Formula, Symmetry, Case, Method, Remark, Result
MgCl₂(101̄4) facet, -, "ligand transfer Cl* + SiI(CH3)3 → I* + SiCl(CH3)3, which hands I to a top Mg atom (originally bonded to 5 Cl), 1.56 nm² cell", RPBE//r2SCAN+rVV10, not checked against measurements; includes a rearrangement after desorption, desorption energy of the gaseous product -0.73 eV
Al₅Y₃O₁₂ garnet, -, yttrium-site palladium, DD-RSH-CAM, less sure for a partly filled d or f shell; the carriers may be the host's own; a charge may not be stable; the host's gap may be too wide, transition level above valence band (+2/+1) 1.54 eV; transition level below conduction band (+2/+1) 6.54 eV; transition level above valence band (-2/-3) 7.31 eV; transition level below conduction band (-2/-3) 0.77 eV
gas-phase dissociation HfEt(NMe2)⁺ (rearranged) → HfEt + NMe2⁺ (rearranged), -, -, ωB97M-V//ωB97X-D3(BJ), not checked against measurements, dissociation energy at 0 K 3.77 eV
reactant complex (RC) of the protolysis MoO₂(OH)Br(g) + H₂O(g) → MoO₂(OH)₂(g) + HBr(g), -, singlet, r2SCAN-D4//ωB97X-D3(BJ), not checked against measurements, enthalpy at 298 K relative to the separated reactants -39.8 kJ/mol
the gas-phase ligand exchange WOF4 + SiH2I2 → WOF3I + SiH2FI, -, -, PBE0-D3(BJ)//ωB97X-D3(BJ), not checked against measurements, "activation enthalpy at 298 K (from separated reactants, singlet path) 51.0 kJ/mol"
two-layer MgI₂ with antiparallel alignment and atomic planes ordered AbC AcB from bottom to top, -, "sites lettered from the bottom, anions in capitals", rev-vdW-DF2 with spin-orbit coupling, not checked against measurements, valence band maximum relative to the vacuum above (at Γ) -6.161 eV; share of the valence band maximum on layer 1 from the bottom 55 %; share of the valence band maximum on layer 2 from the bottom 45 %; conduction band minimum relative to the vacuum above (at M) -3.010 eV; share of the conduction band minimum on layer 1 from the bottom 36 %; share of the conduction band minimum on layer 2 from the bottom 64 %
diamond cubic Si, Fd-3m, "Al on Si's site next to interstitial C, net spin 0 μB at charge +1 and 1 μB at charge 0, in a metastable form at charge 0", DD-r2SCAN, it has rearranged away from the named sites; the same atoms are lower as another defect, transition level above valence band (+1/0) 0.49 eV; transition level below conduction band (+1/0) 0.66 eV
interstitial H near the orthorhombic Hf₀.₅Zr₀.₅O₂(100)/amorphous Al₂O₃ interface, -, "0.2 Å into the orthorhombic Hf0.5Zr0.5O2 from interface 2, bonded to 1 O at charge +1, bonded to 1 Al at charge -1", HSE06, one site in one model; its depth differs with its charge; this method missed its lab check; includes rebonding, mass-weighted displacement ΔQ between the charge states (+1/-1) 10.2 amu^½ Å